Q: What does EAM (force field) give for CoPtCu2 (space group P4mm)?
A: The cell volume per atom is 12.1 Å³ per atom.

Task: estimate the PET-MAD-S 1.6 (machine-learned potential) result for the (100) surface of TiAlN (space group I-4m2) (4.2 Å film).
Answer: surface energy 1.21 J/m^2

Task: estimate the DFT (PBEsol) result for the (10-10) surface of MoPd2Au2 (space group P-3m1) (4.8 Å film).
Answer: calculated electronic band gap 0.00 eV

Task: estimate the HSE06 hybrid DFT result for Cd2OS (space group Pmmn).
Answer: volumetric mass density 6.431 g/cc, mean nearest-neighbour distance 2.296 Å, cell parameter a 3.802 Å, b-axis lattice constant 4.526 Å, lattice constant c 8.189 Å and mean shortest distance from Cd to any other atom 2.234 Å

Task: estimate the HISS result for the neutral iron self-interstitial (Fe_i) in ZnFePO5 (space group P-1) (32-site supercell).
Answer: calculated HOMO-LUMO energy gap ΔE_HL 0.827 eV, net magnetic moment of the simulation cell (spin only) 4 Bohr magnetons and maximum spin magnetic moment on a single atom 4.261 Bohr magnetons

Task: estimate the r2SCAN+D4 result for an ultrathin sheet of GaAlSe3 (space group C2/m) (layer number N = 1).
Answer: electron affinity (EA) 4.32 eV

Task: estimate the r2SCAN meta-GGA result for the (110) surface plane of In2GaTe3 (space group I4/mmm) (6.1 Å thick film) (remark: doubtful).
Answer: DOS near E_F (about ±0.2 eV) 0.348 states/eV per atom

Task: estimate the r2SCAN+rVV10 result for Pb2CdO2BrCl (space group P-1).
Answer: electron effective mass 0.46 mₑ